DFT results

diffusion of B along the Cu(111)–Ru(0001) coincidence boundary, 13:12 surface cells in registry, relative rotation 16.1°, ruthenium strained by -2.7% and -2.7%
functional: PBEsol
remark: the same calculation in r2SCAN missed its lab check; an idealized interface
energy barrier for interstitial boron migration parallel to [-101]: 0.80 eV
energy barrier for interstitial boron migration parallel to [1-21]: 0.80 eV